| Crystal | Symmetry | Theory | Result |
|---|---|---|---|
| Y6Ge3S14 | P3 | r²SCAN with spin–orbit coupling | spin-orbit-induced spin splitting in the valence band 6 meV; conduction-electron spin splitting 2 meV |
| Cs2Tl2CdF6 | C2/m | r²SCAN with spin–orbit coupling | spin-orbit-induced spin splitting in the valence band 0.00 meV; valence-band spin-splitting constant 0.00 eV Å; conduction-electron spin splitting 0.00 meV; spin-splitting strength α in the conduction band 0.00 eV Å |
| KH2Cl3 | C2/c | r²SCAN with spin–orbit coupling | spin-orbit-induced spin splitting in the valence band 0.00 meV; valence-band spin-splitting constant 0.00 eV Å; conduction-electron spin splitting 0.00 meV; spin-splitting strength α in the conduction band 0.00 eV Å |
| TlPt2Se3 | P-3m1 | r²SCAN with spin–orbit coupling | spin-orbit-induced spin splitting in the valence band 0.00 meV; valence-band spin-splitting constant 0.00 eV Å; conduction-electron spin splitting 0.00 meV; spin-splitting strength α in the conduction band 0.00 eV Å |
| CsCeS2F | P2_1/m | r²SCAN with spin–orbit coupling | spin-orbit-induced spin splitting in the valence band 0.00 meV; valence-band spin-splitting constant 0.00 eV Å; conduction-electron spin splitting 0.00 meV; spin-splitting strength α in the conduction band 0.00 eV Å |
| Cd3BeS4 | P-43m | r²SCAN with spin–orbit coupling | spin-orbit-induced spin splitting in the valence band 0.00 meV; valence-band spin-splitting constant 0.09 eV Å; conduction-electron spin splitting 0.00 meV |
| GeTaF7 | P2_1 | r²SCAN with spin–orbit coupling | spin-orbit-induced spin splitting in the valence band 16 meV; conduction-electron spin splitting 43 meV; spin-splitting strength α in the conduction band 0.21 eV Å |
| LiPSeS2 | C2/m | r²SCAN with spin–orbit coupling | spin-orbit-induced spin splitting in the valence band 0.00 meV; valence-band spin-splitting constant 0.00 eV Å; conduction-electron spin splitting 0.00 meV; spin-splitting strength α in the conduction band 0.00 eV Å |
| C9H13N3OSSn | P2_1 | r²SCAN with spin–orbit coupling | spin-orbit-induced spin splitting in the valence band 0.00 meV; conduction-electron spin splitting 0.00 meV |
| C4H7ClN2Na2O4S | Imma | r²SCAN with spin–orbit coupling | spin-orbit-induced spin splitting in the valence band 0.00 meV; valence-band spin-splitting constant 0.00 eV Å; conduction-electron spin splitting 0.00 meV; spin-splitting strength α in the conduction band 0.00 eV Å |
| K3InAs2 | Ibam | r²SCAN with spin–orbit coupling | spin-orbit-induced spin splitting in the valence band 0.00 meV; valence-band spin-splitting constant 0.00 eV Å; conduction-electron spin splitting 0.00 meV; spin-splitting strength α in the conduction band 0.00 eV Å |
| Tl2Sr(TeO3)2 | C2/m | r²SCAN with spin–orbit coupling | spin-orbit-induced spin splitting in the valence band 0.00 meV; valence-band spin-splitting constant 0.00 eV Å; conduction-electron spin splitting 0.00 meV; spin-splitting strength α in the conduction band 0.00 eV Å |
| RbAgS | P6_3/mmc | r²SCAN with spin–orbit coupling | spin-orbit-induced spin splitting in the valence band 0.00 meV; valence-band spin-splitting constant 0.00 eV Å; conduction-electron spin splitting 0.00 meV; spin-splitting strength α in the conduction band 0.00 eV Å |
| TlBa2BiO6 | C2/m | r²SCAN with spin–orbit coupling | spin-orbit-induced spin splitting in the valence band 0.00 meV; valence-band spin-splitting constant 0.00 eV Å; conduction-electron spin splitting 0.00 meV; spin-splitting strength α in the conduction band 0.00 eV Å |
| C6H5N3 | P21/m | r²SCAN with spin–orbit coupling | spin-orbit-induced spin splitting in the valence band 0.00 meV; valence-band spin-splitting constant 0.00 eV Å; conduction-electron spin splitting 0.00 meV; spin-splitting strength α in the conduction band 0.00 eV Å |
| Na2NbSe3 | P-1 | r²SCAN with spin–orbit coupling | spin-orbit-induced spin splitting in the valence band 0.00 meV; valence-band spin-splitting constant 0.00 eV Å; conduction-electron spin splitting 0.00 meV; spin-splitting strength α in the conduction band 0.00 eV Å |
| MgSO4·11H2O | P-1 | r²SCAN with spin–orbit coupling | spin-orbit-induced spin splitting in the valence band 0.00 meV; valence-band spin-splitting constant 0.00 eV Å; conduction-electron spin splitting 0.00 meV; spin-splitting strength α in the conduction band 0.00 eV Å |
| Sn2S3 | P2_1/m | r²SCAN with spin–orbit coupling | spin-orbit-induced spin splitting in the valence band 0.00 meV; valence-band spin-splitting constant 0.00 eV Å; conduction-electron spin splitting 0.00 meV; spin-splitting strength α in the conduction band 0.00 eV Å |
| FrTaN2 | Fd-3m | r²SCAN with spin–orbit coupling | spin-orbit-induced spin splitting in the valence band 0.00 meV; valence-band spin-splitting constant 0.00 eV Å; conduction-electron spin splitting 0.00 meV; spin-splitting strength α in the conduction band 0.00 eV Å |
| KTl(SeH)2 | I4/m | r²SCAN with spin–orbit coupling | spin-orbit-induced spin splitting in the valence band 0.00 meV; valence-band spin-splitting constant 0.00 eV Å; conduction-electron spin splitting 0.00 meV; spin-splitting strength α in the conduction band 0.00 eV Å |
| beta-RbSiH3 | - | r²SCAN with spin–orbit coupling | spin-orbit-induced spin splitting in the valence band 0.00 meV; valence-band spin-splitting constant 0.00 eV Å; conduction-electron spin splitting 0.00 meV; spin-splitting strength α in the conduction band 0.00 eV Å |
| Cs2KAsBr6 | Fm-3m | r²SCAN with spin–orbit coupling | spin-orbit-induced spin splitting in the valence band 0.00 meV; valence-band spin-splitting constant 0.00 eV Å; conduction-electron spin splitting 0.00 meV; spin-splitting strength α in the conduction band 0.00 eV Å |
| Ba3In2WO9 | Immm | r²SCAN with spin–orbit coupling | spin-orbit-induced spin splitting in the valence band 0.00 meV; valence-band spin-splitting constant 0.00 eV Å; conduction-electron spin splitting 0.00 meV; spin-splitting strength α in the conduction band 0.00 eV Å |
| RbBrCl3 | P1 | r²SCAN with spin–orbit coupling | spin-orbit-induced spin splitting in the valence band 4 meV; conduction-electron spin splitting 13 meV; spin-splitting strength α in the conduction band 0.08 eV Å |